We ran r2SCAN+rVV10 on Mo3Al2GeSi3 in I4mm and found that its elastic shear modulus is 129 GPa and its elastic modulus is 317 GPa.
When MnCo6As4 in P-6m2 is calculated with r2SCAN meta-GGA, the elastic shear modulus is 66 GPa and the elastic modulus is 175 GPa.
We ran r2SCAN meta-GGA on CoSnGe in F-43m and found that its elastic shear modulus is 35 GPa and its elastic modulus is 97 GPa.
When CaPd5 in P6/mmm is calculated with r2SCAN meta-GGA, the elastic shear modulus is 53 GPa and the elastic modulus is 139 GPa.
We ran r2SCAN meta-GGA on PuNiIn5 in P4/mmm and found that its elastic shear modulus is 40 GPa and its elastic modulus is 101 GPa.
When silver gallium telluride in I-42d is calculated with r2SCAN+rVV10, the elastic shear modulus is 17 GPa and the elastic modulus is 47 GPa.
When Mg2In3CrS8 in R-3m is calculated with r2SCAN meta-GGA, the elastic shear modulus is 30 GPa and the elastic modulus is 79 GPa.
We ran r2SCAN+rVV10 on CaTe in F-43m and found that its elastic shear modulus is 3.6 GPa and its elastic modulus is 10.2 GPa.
We ran r2SCAN+rVV10 on Cd2MnTe3 in P3m1 and found that its elastic shear modulus is 13 GPa and its elastic modulus is 35 GPa.
We ran r2SCAN meta-GGA on YHf2Ru3 in P4/mmm and found that its elastic shear modulus is 85 GPa and its elastic modulus is 220 GPa.
When Li4PbMnO6 in C2/c is calculated with r2SCAN+U, the elastic shear modulus is 47 GPa and the elastic modulus is 121 GPa.
We ran r2SCAN meta-GGA on CaRhIn in Pnma and found that its elastic shear modulus is 25 GPa and its elastic modulus is 68 GPa.
We ran r2SCAN meta-GGA on Sc3InS6 in R3 and found that its elastic shear modulus is 35 GPa and its elastic modulus is 92 GPa.
When GaAlO3 in Pna21 is calculated with r2SCAN meta-GGA, the elastic shear modulus is 91 GPa and the elastic modulus is 240 GPa.
When MgAl2Te4 in I-4 is calculated with r2SCAN meta-GGA, the elastic shear modulus is 17 GPa and the elastic modulus is 42 GPa.
We ran r2SCAN meta-GGA on DyIr2Si2 in P4/nmm and found that its elastic shear modulus is 71 GPa and its elastic modulus is 190 GPa.
When Sm6RuO12 in R-3 is calculated with r2SCAN meta-GGA, the elastic shear modulus is 64 GPa and the elastic modulus is 167 GPa.
We ran r2SCAN+U on Ca5VO6 in C2/m and found that its elastic shear modulus is 85 GPa and its elastic modulus is 208 GPa.
We ran r2SCAN meta-GGA on K2Au3 in Immm and found that its elastic shear modulus is 17 GPa and its elastic modulus is 44 GPa.
We ran r2SCAN meta-GGA on FeCo3Al2 in P-3m1 and found that its elastic shear modulus is 117 GPa and its elastic modulus is 292 GPa.
When BiRhSe in P2_13 is calculated with r2SCAN meta-GGA, the elastic shear modulus is 63 GPa and the elastic modulus is 158 GPa.
We ran r2SCAN+rVV10 on h-BN in P63/mmc and found that its elastic shear modulus is 100 GPa and its elastic modulus is 245 GPa. Experimentally, BN (P63/mmc) has a Young's modulus of 33.9 GPa (hexagonal, ceramic, 296 K, hot-pressed, anisotropic, perpendicular direction). Experimentally, BN (cubic (c-BN), F-43m) has a shear modulus of 405 GPa.
We ran r2SCAN meta-GGA on LaCoAl4 in Pmma and found that its elastic shear modulus is 65 GPa and its elastic modulus is 156 GPa.
When Pt7Au2 in P-31m is calculated with r2SCAN+rVV10, the elastic shear modulus is 56 GPa and the elastic modulus is 156 GPa.